Computed values

CH2N on Mo3Si(110) with Si termination and an N precoverage of 11.8 per nm², 1.35 nm² cell / rev-vdW-DF2 (remark: the surface itself rearranges; the layer rearranges into a higher form than its reference, and a lower one may exist; the layer has a lower arrangement that the search missed; may include a further rebuilding of the surface) / smallest bond length between N of the adsorbate and Si of the surface 1.72 angstrom / longest intra-adsorbate C-H bond length 1.11 angstrom / C-N bond length of the adsorbed species 1.27 angstrom